Task: estimate the rev-vdW-DF2 result for NH2* on I-precovered Mo(321), 6.3 I nm⁻² (1.11 nm² surface supercell).
Answer: d(N_ads–Mo_surf), shortest 2.11 Å and d_max(N-H) within the adsorbate 1.03 Å